Task: estimate the r²SCAN+D3(BJ) result for HfMo2Se8 [P-3m1] (remark: doubtful).
Answer: electron effective mass m* 0.76 mₑ

Q: What does GAM give for C12H4F4Cl2O2 [#2] (remark: doubtful)?
A: The electron effective mass m* is 3.32 mₑ.